Calculated properties

compound, system, functional, remark, result
Al(CH3) adsorbate on gamma-TiAl(110) (Al termination) precovered with C at 11.0 nm⁻², 1.37 nm² of surface per periodic cell, rev-vdW-DF2, the surface itself rearranges; the layer rearranges into a lower form than its reference; may include a further rebuilding of the surface, nearest-neighbour distance from adsorbate Al to surface Al 2.71 Å; shortest Al–Ti bond length between adsorbate and surface 3.03 Å; Al–C bond distance in the adsorbate 1.98 Å; C–H bond distance in the adsorbate 1.10 Å
Al(C2H5)3 adsorbed at Al/Sc-terminated Al3Sc(111) with 2.5 nm⁻² of pre-adsorbed Me-amd, "2.03 nm² cell, Me-amd: N,N'-dimethylacetamidinate", rev-vdW-DF2, "the layer rearranges into a higher form than its reference, and a lower one may exist", "nearest-neighbour distance from adsorbate Al to surface Al 2.78 Å; shortest Al–Sc bond length between adsorbate and surface 3.02 Å; shortest C–Sc bond length between adsorbate and surface 2.42 Å; shortest H–Sc bond length between adsorbate and surface 2.25 Å; r_max(Al–C), adsorbate-internal bonds 2.08 Å; longest carbon-carbon bond length in the adsorbate 1.54 Å"
Al(C2H5)(MeCp) adsorbed on Al-terminated D023-ZrAl3(110), -, rev-vdW-DF2, "some starts fell apart, so it may be short-lived", "nearest-neighbour distance from adsorbate Al to surface Al 2.73 Å; shortest Al–Zr bond length between adsorbate and surface 2.90 Å; shortest C–Al bond length between adsorbate and surface 2.26 Å; r_max(Al–C), adsorbate-internal bonds 2.27 Å; longest carbon-carbon bond length in the adsorbate 1.54 Å"
Al(CH3CH(CH2)CH3)3 adsorbed on Al-terminated RuAl(100) precovered with 3.7 Cl per nm², 1.61 nm² of surface per periodic cell, rev-vdW-DF2, -, "nearest-neighbour distance from adsorbate Al to surface Al 2.60 Å; shortest Al–Ru bond length between adsorbate and surface 2.77 Å; shortest C–Al bond length between adsorbate and surface 2.18 Å; shortest H–Al bond length between adsorbate and surface 1.97 Å; r_max(Al–C), adsorbate-internal bonds 2.21 Å; longest carbon-carbon bond length in the adsorbate 1.56 Å"
Al(CH3)Cp adsorbed on Al-terminated Ni2Al3(10-11), -, rev-vdW-DF2, -, "nearest-neighbour distance from adsorbate Al to surface Al 2.59 Å; shortest C–Al bond length between adsorbate and surface 2.06 Å; r_max(Al–C), adsorbate-internal bonds 2.21 Å; longest carbon-carbon bond length in the adsorbate 1.56 Å"
Al(CH3CH(CH2)CH3)2(Me-amd) adsorbed on Al-terminated NiAl(100), "Me-amd: N,N'-dimethylacetamidinate", rev-vdW-DF2, "some starts fell apart, so it may be short-lived", "nearest-neighbour distance from adsorbate Al to surface Al 2.63 Å; shortest H–Al bond length between adsorbate and surface 2.00 Å; shortest N–Al bond length between adsorbate and surface 1.98 Å; shortest C–Al bond length between adsorbate and surface 2.13 Å; r_max(Al–C), adsorbate-internal bonds 2.07 Å; longest carbon-carbon bond length in the adsorbate 1.56 Å"
AlH(CH3)2 on Al/Ir-terminated IrAl(110) with 3.9 preadsorbed Al atoms/nm², 1.02 nm² of surface per periodic cell, rev-vdW-DF2, it may split as it lands, "nearest-neighbour distance from adsorbate Al to surface Al 2.69 Å; shortest H–Al bond length between adsorbate and surface 1.67 Å; r_max(Al–C), adsorbate-internal bonds 1.98 Å; Al–H bond distance in the adsorbate 1.88 Å"